| Crystal | Case | Functional | Remark | Zn 1s binding energy shift in the initial-state approximation, relative to the Zn mean in the pristine film [eV] | Initial-state contribution to the Zn 1s binding energy shift, referenced to the same atom with no defect present [eV] |
|---|---|---|---|---|---|
| amorphous InZnO_x (In/Zn = 1/3) | Zn atom (with a share of the trapped electrons; neighbours O at 2.01, 2.02 and 2.05 Å; nearest metal In at 2.70 Å; 1.18 Å from the defect) at an O vacancy (charge 0; the missing O was bonded to 2 In and 1 Zn; nearest metals Zn at 1.2 Å, In at 1.9 Å, In at 2.1 Å, Zn at 3.2 Å and Zn at 3.4 Å) | r²SCAN | not checked against measurements; a learned potential made the glass; with the core hole its sign may differ | 1.20 | 1.16 |
| amorphous GaZnO_x (Ga/Zn = 1/2) | Zn atom (bonded to 4 O; to 5 O without the defect; 2.26 Å from the defect) at an O vacancy (charge +2; the missing O was bonded to 1 Ga and 3 Zn; nearest metals Ga at 1.8 Å, Zn at 2.2 Å, Zn at 2.3 Å, Zn at 2.3 Å and Zn at 3.1 Å) | r²SCAN | not checked against measurements; a learned potential made the glass; without the cell's charged background, about 0.2 eV higher per unit of positive charge; with the core hole its sign may differ | 0.71 | 0.88 |
| amorphous InZnO_x (In/Zn = 1/2) | Zn atom (with a share of the trapped electrons; neighbours O at 1.97, 1.97 and 2.22 Å; nearest metal Zn at 2.36 Å; 2.2 Å from the defect) at interstitial H (charge -1; as a hydroxyl; nearest metals Zn at 2.2 Å, Zn at 2.5 Å, Zn at 2.6 Å, In at 2.8 Å and In at 2.9 Å) | r²SCAN | not checked against measurements; a learned potential made the glass; it may ionize in a larger cell; metals trap two of the electrons, and in HSE06 such forms are almost never as stable as charge +1; without the cell's charged background, about 0.2 eV higher per unit of positive charge; with the core hole its sign may differ | 0.46 | 0.29 |
| amorphous In-Zn oxide (In:Zn = 1:5) | Zn atom (bonded to 4 O; 3.01 Å from the defect) at interstitial H (charge -1; as a hydroxyl; nearest metals Zn at 2.4 Å, Zn at 2.4 Å, Zn at 2.6 Å, Zn at 2.8 Å and In at 2.9 Å) | r²SCAN | not checked against measurements; a learned potential made the glass; it may ionize in a larger cell; metals trap two of the electrons, and in HSE06 such forms are almost never as stable as charge +1; without the cell's charged background, about 0.2 eV higher per unit of positive charge; with the core hole its sign may differ | 0.02 | 0.00 |
| amorphous InZnO_x (In/Zn = 2/1) | Zn atom (bonded to 4 O and 1 H; to 5 O without the defect; 2.21 Å from the defect) at an O vacancy holding two H (charge +2; as one H on metal and a hydroxyl; the missing O was bonded to 2 In and 2 Zn; nearest metals Zn at 2.2 Å, In at 2.2 Å, Zn at 2.3 Å, In at 2.6 Å and In at 2.9 Å) | r²SCAN | not checked against measurements; a learned potential made the glass; includes a lasting rearrangement of the glass; without the cell's charged background, about 0.2 eV higher per unit of positive charge; with the core hole its sign may differ | 0.15 | 0.34 |
| amorphous In-Ga-Zn oxide (In:Ga:Zn = 3:1:1) | Zn atom (bonded to 4 O; 2.28 Å from the defect) at interstitial H (charge -1; as a hydroxyl; nearest metals Zn at 2.3 Å, In at 2.5 Å, Zn at 2.5 Å, In at 2.7 Å and In at 3.0 Å) | r²SCAN | not checked against measurements; a learned potential made the glass; metals trap two of the electrons, and in HSE06 such forms are almost never as stable as charge +1; without the cell's charged background, about 0.2 eV higher per unit of positive charge; with the core hole its sign may differ | 0.08 | 0.10 |
| amorphous GaZnO_x (Ga/Zn = 2/1) | Zn atom (bonded to 3 O; to 4 O without the defect; 2.48 Å from the defect) at an O vacancy with one H 3.0 Å away (charge -1; as H on metal; the missing O was bonded to 2 Ga and 2 Zn; the metals nearest to the vacant site are Ga at 1.1 Å, Ga at 1.7 Å, Zn at 2.5 Å, Ga at 3.2 Å and Zn at 3.4 Å) | r²SCAN | not checked against measurements; a learned potential made the glass; metals trap two of the electrons; includes a lasting rearrangement of the glass; without the cell's charged background, about 0.2 eV higher per unit of positive charge; with the core hole its sign may differ | 0.73 | 0.98 |
| amorphous In-Ga-Zn oxide (In:Ga:Zn = 2:3:1) | Zn atom (bonded to 4 O; 3.35 Å from the defect) at interstitial H (charge +1; as a hydroxyl; nearest metals Ga at 2.5 Å, In at 2.6 Å, Zn at 2.7 Å, In at 2.8 Å and Ga at 2.8 Å) | r²SCAN | not checked against measurements; a learned potential made the glass; without the cell's charged background, about 0.2 eV higher per unit of positive charge; with the core hole its sign may differ | 0.24 | 0.07 |
| amorphous InGaZnO₄ | Zn atom (bonded to 5 O; to 4 O without the defect; 3.25 Å from the defect) at an O vacancy with one H 2.3 Å away (charge -1; as H on metal; the missing O was bonded to 1 In and 2 Ga; the metals nearest to the vacant site are Ga at 1.5 Å, Zn at 1.6 Å, Zn at 2.3 Å, Ga at 2.5 Å and Ga at 3.0 Å) | r²SCAN | not checked against measurements; a learned potential made the glass; metals trap two of the electrons, and in HSE06 such forms are almost never as stable as charge +1; without the cell's charged background, about 0.2 eV higher per unit of positive charge; with the core hole its sign may differ | -0.22 | -0.27 |
| amorphous In-Ga-Zn oxide (In:Ga:Zn = 1:3:2) | Zn atom (bonded to 4 O; 3.60 Å from the defect) at an O vacancy (charge 0; the missing O was bonded to 2 Ga and 2 Zn; nearest metals Zn at 1.5 Å, Ga at 1.5 Å, Zn at 2.3 Å, Ga at 2.3 Å and Ga at 3.5 Å) | r²SCAN | not checked against measurements; a learned potential made the glass; with the core hole its sign may differ | 0.16 | -0.03 |
| amorphous In-Ga-Zn oxide (In:Ga:Zn = 1:3:6) | Zn atom (bonded to 4 O; 1.72 Å from the defect) at an O vacancy (charge +2; the missing O was bonded to 1 Ga and 3 Zn; nearest metals Zn at 1.7 Å, Ga at 2.3 Å, Ga at 2.6 Å, Zn at 2.8 Å and Zn at 2.8 Å) | r²SCAN | not checked against measurements; a learned potential made the glass; includes a lasting rearrangement of the glass; without the cell's charged background, about 0.2 eV higher per unit of positive charge; with the core hole its sign may differ | 0.52 | 0.17 |
| amorphous GaZnO_x (Ga/Zn = 1/5) | Zn atom (bonded to 4 O; 3.19 Å from the defect) at interstitial H (charge -1; as a hydroxyl; nearest metals Zn at 2.5 Å, Zn at 2.5 Å, Zn at 2.8 Å, Zn at 2.9 Å and Ga at 3.0 Å) | r²SCAN | not checked against measurements; a learned potential made the glass; metals trap two of the electrons, and in HSE06 such forms are almost never as stable as charge +1; includes a lasting rearrangement of the glass; without the cell's charged background, about 0.2 eV higher per unit of positive charge; with the core hole its sign may differ | -0.17 | 0.22 |
| amorphous InZnO_x (In/Zn = 1/1) | Zn atom (bonded to 4 O; 3.64 Å from the defect) at an O vacancy holding one H (charge -1; as H on metal; the missing O was bonded to 1 In and 2 Zn; nearest metals Zn at 1.7 Å, Zn at 1.9 Å, In at 2.1 Å, Zn at 3.3 Å and Zn at 3.5 Å) | r²SCAN | not checked against measurements; a learned potential made the glass; it may ionize in a larger cell; metals trap two of the electrons, and in HSE06 such forms are almost never as stable as charge +1; without the cell's charged background, about 0.2 eV higher per unit of positive charge; with the core hole its sign may differ | 0.18 | 0.07 |
| amorphous In-Ga-Zn-O (In:Ga:Zn = 2:1:2) | Zn atom (bonded to 4 O; to 5 O without the defect; 3.11 Å from the defect) at interstitial H (charge -1; as a hydroxyl; nearest metals Ga at 2.3 Å, Zn at 2.4 Å, In at 2.9 Å, Zn at 3.1 Å and In at 3.3 Å) | r²SCAN | not checked against measurements; a learned potential made the glass; the structure isn't a minimum in HSE06; metals trap two of the electrons, and in HSE06 such forms are almost never as stable as charge +1; includes a lasting rearrangement of the glass; without the cell's charged background, about 0.2 eV higher per unit of positive charge; with the core hole its sign may differ | 0.15 | 0.37 |
| amorphous In-Ga-Zn oxide (In:Ga:Zn = 1:1:2) | Zn atom (bonded to 3 O; to 4 O without the defect; 2.50 Å from the defect) at an O vacancy holding two H (charge +2; as one H on metal and a hydroxyl; the missing O was bonded to 1 Ga and 2 Zn; nearest metals Ga at 1.9 Å, Zn at 2.0 Å, Zn at 2.5 Å, Ga at 3.3 Å and Zn at 3.4 Å) | r²SCAN | not checked against measurements; a learned potential made the glass; without the cell's charged background, about 0.2 eV higher per unit of positive charge; with the core hole its sign may differ | 1.42 | 1.38 |
| amorphous In-Ga-Zn-O (In:Ga:Zn = 1:2:1) | Zn atom (bonded to 4 O; 3.69 Å from the defect) at an O vacancy holding one H (charge +1; as H on metal; the missing O was bonded to 1 In, 1 Ga and 1 Zn; nearest metals Zn at 2.0 Å, Ga at 2.0 Å, In at 2.9 Å, Ga at 3.1 Å and Ga at 3.2 Å) | r²SCAN | not checked against measurements; a learned potential made the glass; without the cell's charged background, about 0.2 eV higher per unit of positive charge; with the core hole its sign may differ | 0.47 | 0.15 |
| amorphous In-Ga-Zn oxide (In:Ga:Zn = 2:1:3) | Zn atom (bonded to 4 O and 1 H; to 4 O without the defect; 1.89 Å from the defect) at interstitial H (charge -1; as H on metal; nearest metals Ga at 1.6 Å, Zn at 1.9 Å, Zn at 3.1 Å, In at 3.2 Å and In at 3.3 Å) | r²SCAN | not checked against measurements; a learned potential made the glass; usually not the lowest form at this charge; includes a lasting rearrangement of the glass; without the cell's charged background, about 0.2 eV higher per unit of positive charge; with the core hole its sign may differ | 0.35 | 0.55 |
| amorphous In-Ga-Zn-O (In:Ga:Zn = 3:2:1) | Zn atom (bonded to 5 O; 3.73 Å from the defect) at interstitial H (charge -1; as H on metal; nearest metals Ga at 1.6 Å, Zn at 1.8 Å, Ga at 2.9 Å, Ga at 3.2 Å and In at 3.4 Å) | r²SCAN | not checked against measurements; a learned potential made the glass; usually not the lowest form at this charge; without the cell's charged background, about 0.2 eV higher per unit of positive charge; with the core hole its sign may differ | -0.19 | -0.05 |
| amorphous In-Ga-Zn oxide (In:Ga:Zn = 1:1:4) | Zn atom (bonded to 4 O and 1 H; to 4 O without the defect; 2.16 Å from the defect) at interstitial H (charge -1; as H on metal; nearest metals In at 1.8 Å, In at 2.1 Å, Zn at 2.2 Å, Zn at 2.4 Å and Zn at 3.2 Å) | r²SCAN | not checked against measurements; a learned potential made the glass; usually not the lowest form at this charge; without the cell's charged background, about 0.2 eV higher per unit of positive charge; with the core hole its sign may differ | -0.01 | -0.04 |
| amorphous In-Ga-Zn-O (In:Ga:Zn = 5:1:6) | Zn atom (bonded to 4 O; 3.58 Å from the defect) at interstitial H (charge -1; as a hydroxyl; nearest metals Zn at 2.4 Å, Zn at 2.4 Å, Zn at 2.4 Å, Ga at 2.6 Å and In at 2.7 Å) | r²SCAN | not checked against measurements; a learned potential made the glass; it may ionize in a larger cell; metals trap two of the electrons, and in HSE06 such forms are almost never as stable as charge +1; includes a lasting rearrangement of the glass; without the cell's charged background, about 0.2 eV higher per unit of positive charge; with the core hole its sign may differ | -0.25 | -0.08 |
| amorphous In-Zn oxide (In:Zn = 5:1) | Zn atom (bonded to 4 O; to 5 O without the defect; 2.25 Å from the defect) at interstitial H (charge -1; as a hydroxyl; nearest metals Zn at 2.2 Å, In at 2.4 Å, In at 2.5 Å, In at 2.7 Å and In at 3.1 Å) | r²SCAN | not checked against measurements; a learned potential made the glass; the structure isn't a minimum in HSE06; it may ionize in a larger cell; metals trap two of the electrons, and in HSE06 such forms are almost never as stable as charge +1; includes a lasting rearrangement of the glass; without the cell's charged background, about 0.2 eV higher per unit of positive charge; with the core hole its sign may differ | 0.23 | 0.42 |
| amorphous GaZnO_x (Ga/Zn = 1/1) | Zn atom (bonded to 4 O; 3.66 Å from the defect) at an O vacancy holding one H (charge +1; as H on metal; the missing O was bonded to 1 Ga and 3 Zn; nearest metals Ga at 1.9 Å, Zn at 2.1 Å, Zn at 2.7 Å, Ga at 2.8 Å and Zn at 3.1 Å) | r²SCAN | not checked against measurements; a learned potential made the glass; without the cell's charged background, about 0.2 eV higher per unit of positive charge; with the core hole its sign may differ | -0.16 | -0.11 |
| amorphous GaZnO_x (Ga/Zn = 5/1) | Zn atom (bonded to 5 O; 3.19 Å from the defect) at an O vacancy with one H 2.9 Å away (charge -1; as H on metal; the missing O was bonded to 3 Ga; the metals nearest to the vacant site are Ga at 1.6 Å, Ga at 1.6 Å, Ga at 2.1 Å, Ga at 3.4 Å and Ga at 3.4 Å) | r²SCAN | not checked against measurements; a learned potential made the glass; metals trap two of the electrons; without the cell's charged background, about 0.2 eV higher per unit of positive charge; with the core hole its sign may differ | -0.36 | -0.09 |